We ran r2SCAN on V2CP MAX phase and found that its mean atomic volume is 11.0 A^3/atom.